a (100)-oriented tetragonal BaZn$_{3}$Ga surface (space group I4mm, no. 107) (slab thickness = 4.5 Å) was studied in r2SCAN meta-GGA, where its density of states within about 0.2 eV of the Fermi level equals 0.606 states/eV per atom. a (100)-oriented orthorhombic Zr$_{3}$SiN surface (space group Cmcm, no. 63) (slab thickness = 3.4 Å) was studied in HSEsol, where its density of states within about 0.2 eV of the Fermi level equals 0.666 states/eV per atom. Within vdW-DF2, a (110)-oriented orthorhombic YSc$_{2}$Cu surface (space group Cmcm, no. 63) (slab thickness = 8.5 Å) is found to have a density of states within about 0.2 eV of the Fermi level of 1.423 states/eV per atom. tetragonal BaFe$_{2}$Si$_{2}$ (space group I4/mmm, no. 139) was studied in HISS, where its density of states within about 0.2 eV of the Fermi level equals 0.395 states/eV per atom. trigonal Nb$_{6}$CN$_{2}$ (space group P$\bar{3}$1m, no. 162) was studied in DFT (PBEsol), where its density of states within about 0.2 eV of the Fermi level equals 0.362 states/eV per atom, its shear modulus (Hill average) equals 127.7 GPa, its Young's modulus (Hill average) equals 331.0 GPa, its elastic constant C11 equals 435.9 GPa, its elastic constant C12 equals 181.4 GPa and its elastic constant C13 equals 189.7 GPa. Within r2SCAN meta-GGA, a (100)-oriented orthorhombic IrB surface (space group Cmcm, no. 63) (slab thickness = 4.0 Å) is found to have a density of states within about 0.2 eV of the Fermi level of 0.535 states/eV per atom. Within r2SCAN+D3(BJ), an atomically thin sheet of monoclinic Ta$_{2}$WMo$_{2}$S$_{10}$ (space group Cm, no. 8) (2 monolayers) is found to have a density of states within about 0.2 eV of the Fermi level of 0.321 states/eV per atom. Within DFT (PBEsol), tetragonal Hf$_{4}$NbZn$_{5}$ (space group P4/mmm, no. 123) (remark: doubtful) is found to have a density of states within about 0.2 eV of the Fermi level of 0.514 states/eV per atom. a (11$\bar{2}$0)-oriented rhombohedral Ba$_{2}$CaBiO$_{6}$ surface (space group R$\bar{3}$, no. 148) (slab thickness = 12.3 Å) was studied in DFT (PBEsol), where its density of states within about 0.2 eV of the Fermi level equals 1.002 states/eV per atom. Within DFT (PBEsol), the (100) surface of ScPdCu (space group Cmcm) (6.4 Å film) is found to have a density of states within about 0.2 eV of the Fermi level of 0.549 states/eV per atom. A slab cut parallel to the (100) plane of YZrGe (~8 Å thick, indexed on the ordered crystal's axes, outermost Y replaced by Dy) was studied in DFT (PBEsol), where its density of states within about 0.2 eV of the Fermi level equals 2.142 states/eV per atom, its spin polarisation near the Fermi level equals -51.98 % and its largest spin moment on one atom equals 4.618 μB. Within r2SCAN meta-GGA, a (11-20) film of MgZn2P2 (about 8 Å thick (on the ordered crystal's own axes), with Cu for the outermost Zn) is found to have a density of states within about 0.2 eV of the Fermi level of 0.372 states/eV per atom. Within HSE06 hybrid DFT, a (110)-oriented tetragonal La$_{2}$ScZn surface (space group P4mm, no. 99) (slab thickness = 5.0 Å) is found to have a density of states within about 0.2 eV of the Fermi level of 0.831 states/eV per atom. hexagonal Hf$_{4}$SnC$_{2}$Se (space group P$\bar{6}$m2, no. 187) was studied in r2SCAN+SOC, where its density of states within about 0.2 eV of the Fermi level equals 0.302 states/eV per atom. Within DFT (PBEsol), hexagonal MgPdGa (space group P$\bar{6}$2m, no. 189) is found to have a density of states within about 0.2 eV of the Fermi level of 0.353 states/eV per atom, a shear modulus (Hill average) of 45.58 GPa, a Young's modulus (Hill average) of 118.8 GPa, an elastic constant C11 of 179.7 GPa, an elastic constant C12 of 80.51 GPa and an elastic constant C13 of 72.23 GPa. The (110) surface of Mg2ZrTi (space group P4mm) (4.2 Å film) was studied in HSE06 hybrid DFT, where its density of states within about 0.2 eV of the Fermi level equals 0.849 states/eV per atom.